[Cu(C₂H₄NO₂)(H₂O)₄]⁺(aq) + C₂H₄NO₂⁻(aq) ⇌ [Cu(C₂H₄NO₂)₂(H₂O)₂](aq) + 2 H₂O, ligand, in any protonation state: glycinate
functional: r2SCAN-D4/SMD//B3LYP-D4 with 12 explicit outer waters
remark: the same calculation in ωB97M-V/SMD missed its lab check; the method's mean absolute error on like measurements is 2.9 log units
log10 of the binding constant at 25 °C: 8.4

reaction [Ti(H₂O)₆]³⁺ + C₂H₆O₇P₂²⁻ ⇌ [Ti(C₂H₆O₇P₂)(H₂O)₄]⁺ + 2 H₂O in aqueous solution, ligand, in any protonation state: 1-hydroxyethane-1,1-diphosphonate
functional: PBE0-D3(BJ)/SMD//B3LYP-D4 with no outer waters
remark: the same calculation in ωB97M-V/SMD missed its lab check; the method's mean absolute error on like measurements is 10.0 log units
log10 of the binding constant at 25 °C: 25.5

[Ti(H₂O)₆]³⁺ + C₂H₄O₇P₂⁴⁻ ⇌ [Ti(C₂H₅O₇P₂)(OH)(H₂O)₃]⁻ + 2 H₂O (aq), ligand, in any protonation state: 1-hydroxyethane-1,1-diphosphonate
functional: ωB97M-V/SMD//B3LYP-D4 with 12 explicit outer waters
remark: this method missed its lab check; the method's mean absolute error on like measurements is 2.5 log units
log10 of the binding constant at 25 °C: 21.8
standard Gibbs energy of reaction at 25 °C: -124.4 kJ/mol

aqueous complex formation ([Cr(CH₃N₅)(OH)(H₂O)₄]^2+ + CH₂N₅^- = [Cr(CH₃N₅)₂(OH)₂(H₂O)₂]^+ + H₂O), ligand, in any protonation state: 5-aminotetrazolate
functional: ωB97M-V/C-PCM//B3LYP-D4 with no outer waters
remark: the same calculation in ωB97M-V/SMD missed its lab check
log10 of the binding constant at 25 °C: 13.5